orthorhombic F5 Fe4 O3 (Imm2, orthorhombic) by r2SCAN+U → hole eff. mass (a direction) 4.5 m₀, b-axis hole mass m_h,b 28 m₀
monoclinic Ca1 Li2 Se4 Zr1 (P2/m, monoclinic) by DFT-r2SCAN → b-axis hole mass m_h,b 0.57 m₀, m_h* (6° from a) 0.70 m₀, hole effective mass at 6° from the normal to the ab plane 1.4 m₀
weberite-type Sm3TaO7 (C222_1, orthorhombic) by DFT-r2SCAN → hole eff. mass (a direction) 1.1 m₀, b-axis hole mass m_h,b 3.2 m₀, hole effective mass along [001] 4.2 m₀
monoclinic Na1 O6 Os1 Pr2 (P2_1/c, monoclinic) by DFT-r2SCAN → hole effective mass at 7 degrees from the crystallographic c direction 6.2 m₀, hole effective mass at 7° from the normal to the bc plane 16 m₀
triclinic Cs2Mg(H2P2O7)2·2H2O (P-1, triclinic) by DFT-r2SCAN → hole effective mass at 3° from the b axis 19 m₀
Cs3Ru2Cl9 (P63/mmc) by r2SCAN+rVV10 → effective hole mass parallel to the ab plane 12 m₀, hole effective mass along [001] 12 m₀
triclinic C10H14N8O2 (P-1, triclinic) by r2SCAN+rVV10 → hole effective mass at 7 degrees from the crystallographic c direction 1.2 m₀, effective mass of holes at 6° to the ac-plane normal 8.4 m₀, hole effective mass at 10° from the normal to the bc plane 9.1 m₀
rhombohedral Fr2 O12 Te3 Ti1 (R-3m, rhombohedral) by DFT-r2SCAN → effective hole mass parallel to the ab plane 4.2 m₀, hole effective mass along [001] 1.8 m₀
monoclinic Ba2 Se2 Si1 Te2 (P2_1/m, monoclinic) by r2SCAN+rVV10 → b-axis hole mass m_h,b 0.34 m₀, hole effective mass at 2° from the normal to the ab plane 1.2 m₀, m_h* (2° from a) 1.8 m₀
monoclinic Ba1 Cr2 O8 Pb1 (C2/m, monoclinic) by DFT-r2SCAN → effective mass of holes in a direction inclined at 13° to [101] 3.3 m₀, b-axis hole mass m_h,b 11 m₀, effective mass of holes in a direction inclined at 13° to [10−1] 13 m₀
rhombohedral Cl6 Np1 (R-3, rhombohedral) by r2SCAN+rVV10 → effective hole mass parallel to the ab plane 3.4 m₀
Sr3GeTe4 (Pmn21) by r2SCAN+rVV10 → hole eff. mass (a direction) 0.60 m₀, hole effective mass along [001] 1.1 m₀, b-axis hole mass m_h,b 2.1 m₀
monoclinic Ac1 Br1 O4 Tc1 (C2/m, monoclinic) by DFT-r2SCAN → m_h* (2° from a) 47 m₀
tetragonal N2 Rb1 Ta1 (I-42d, tetragonal) by DFT-r2SCAN → effective hole mass parallel to the ab plane 0.80 m₀, hole effective mass along [001] 1.3 m₀
monoclinic C10H17NO5S (C2, monoclinic) by r2SCAN+rVV10 → b-axis hole mass m_h,b 1.8 m₀, hole effective mass along [001] 2.9 m₀
rhombohedral F12 Tc1 Tl2 Zn3 (R-3m, rhombohedral) by DFT-r2SCAN → effective hole mass parallel to the ab plane 29 m₀, hole effective mass along [001] 14 m₀
tetragonal Ba1 Rb2 Sn1 Te4 (I-42m, tetragonal) by r2SCAN+rVV10 → effective hole mass parallel to the ab plane 0.98 m₀, hole effective mass along [001] 3.4 m₀
KTP-type CsTiO(AsO4) by DFT-r2SCAN → hole effective mass along [001] 2.6 m₀, b-axis hole mass m_h,b 5.2 m₀, hole eff. mass (a direction) 8.6 m₀
SrTeF6 (C2/m) by DFT-r2SCAN → effective mass of holes in a direction inclined at 13° to [101] 1.3 m₀, hole effective mass along [10−1] 2.6 m₀, b-axis hole mass m_h,b 3.4 m₀
triclinic C8H8BrN3O2S (P-1, triclinic) by r2SCAN+rVV10 → hole eff. mass (a direction) 1.9 m₀
tetragonal F6 Fr3 Lu1 (I4/m, tetragonal) by DFT-r2SCAN → effective hole mass parallel to the ab plane 22 m₀, hole effective mass along [001] 17 m₀
trigonal At1 Cu1 O6 Sr1 (P312, trigonal) by DFT-r2SCAN → effective hole mass parallel to the ab plane 10 m₀, hole effective mass along [001] 31 m₀
InSn2I5 (I4/mcm) by r2SCAN+rVV10 → effective hole mass parallel to the ab plane 0.68 m₀, hole effective mass along [001] 0.81 m₀
La2ZrN2S2 (I4/mmm) by DFT-r2SCAN → effective hole mass parallel to the ab plane 0.32 m₀, hole effective mass along [001] 4.4 m₀